First-principles data

Al3V in I4/mmm, atomic site-swapping disorder, D0₂₂-type, Bragg-Williams order parameter 0.00, ordered: 1, random: 0; PBEsol (remark: a cell changed shape, which a film might not allow); typical nearest-neighbour V–V separation 2.61 Å; typical distance d(V–Al) to the closest Al atom 2.65 Å; typical nearest-neighbour Al–Al separation 2.69 Å